- BaYFe₄O₈ [P1]: r2SCAN+U largest atomic moment 3.69 μB, magnetisation 0.06 T, lead of parallel spins over the best other order -207 meV per magnetic atom
- BaLaMgRuO₆ [R3]: r²SCAN largest atomic moment 1.53 μB, magnetisation 0.00 T, lead of parallel spins over the best other order -32 meV per magnetic atom
- EuPtSi [P2₁3]: GGA-PBE largest atomic moment 6.74 μB, magnetisation 1.21 T, size of the spin polarisation at Fermi level 75 %, lead of parallel spins over the best other order 4 meV per magnetic atom
- Fe₂Co [P4/nmm]: r²SCAN largest atomic moment 2.95 μB, magnetisation 2.45 T, size of the spin polarisation at Fermi level 39 %, lead of parallel spins over the best other order 146 meV per magnetic atom [expt.: Fe2Co (phase not stated): saturation magnetisation = 2.43 T (298 K, saturation induction, approximate composition)]